r²SCAN+rVV10 predicts that C14H10CuN2O8 (P-1) has a Cu quadrupolar coupling magnitude of 35.8 MHz and a maximum copper nuclear quadrupole resonance (NQR) frequency of 18.4 MHz.

DFT-r2SCAN gives Y4CuZn3 (P4/mmm) a plasma frequency of 3.76 eV, a Fermi velocity v_F (rms) of 3.79 ×10⁵ m/s, a resistivity–mean free path product (ρλ) of 14.3 ×10⁻¹⁶ Ω m², a lowest free-carrier plasma energy of 3.40 eV, a largest principal plasma frequency of 3.92 eV and a resistivity scaling figure of merit ρλ for the best axis of 13.3 ×10⁻¹⁶ Ω m².

DFT-r2SCAN gives VP4 (C2/c) an effective mass of electrons of 0.94 m₀.

DFT-r2SCAN gives C12H10CdN6O3 (P-1) an electronic band gap at the r2SCAN level without SOC of 3.33 eV.

r²SCAN+rVV10 predicts that C₁₂H₁₁ClO (No. 9) has a conduction-band density-of-states effective mass of 2.5 m₀, an effective DOS N_c (T = 300 K) of 9.6e+19 cm^-3, an E_CB2 − E_CB1 of 0.39 eV, a m_h of 3.6 m₀, a hole density-of-states effective mass of 4.3 m₀ and an effective density of states at the valence band edge at 300 K of 2.2e+20 cm^-3.

DFT-r2SCAN gives SrAg₂ZnIn (No. 44) an unscreened free-carrier plasma energy ħω_p of 5.66 eV, an unscreened plasma energy (minimum over polarisation directions) of 4.78 eV, a lowest plasmon energy of 9.78 eV, a −ε_1/ε_2 at 633 nm of 1.2, a fraction of incident sunlight absorbed by an opaque specimen of 26 % and a fraction of daylight transmitted by a 10-nm-thick film of 35 %.

DFT-r2SCAN predicts that CaAuInAl (C2/m) has a C46 of 0.6 GPa.

r²SCAN+U predicts that LaFeO₂(O₂) (No. 2) has a conduction-band density-of-states effective mass of 6.0 m₀, an effective DOS N_c (T = 300 K) of 3.7e+20 cm^-3, a splitting between the lowest CB and the next like-spin CB of 0.52 eV, a m_h of 2.8 m₀, a hole density-of-states effective mass of 3.3 m₀ and an effective density of states at the valence band edge at 300 K of 1.5e+20 cm^-3.

DFT-r2SCAN predicts that CsAgRu₂O₈ (No. 148) has a mean Bader atomic volume of cesium of 34.7 Å^3, a mean Bader atomic volume of silver of 16.1 Å^3, a mean Bader atomic volume of ruthenium of 12.3 Å^3 and a mean Bader atomic volume of oxygen of 17.0 Å^3.

r²SCAN+U predicts that FeGeF₄ (No. 31) has a mean Fe spin moment together with the spin it induces in its surroundings of 4 μ_B.

DFT-r2SCAN predicts that NiCu (Cmmm) has a volume per atom of 10.9 A^3/atom.

DFT-r2SCAN gives ScMgAu₂Al₂ (No. 164) (remark: metallic, and in good metals electrons carry most of the heat) a B/G ratio of 2.05, a compressional wave velocity of 4.45 km/s, a shear wave velocity of 2.42 km/s, a Debye-averaged speed of sound of 2.70 km/s, a Debye temperature θ_D of 308 K and a minimum lattice thermal conductivity of 0.76 W/m·K.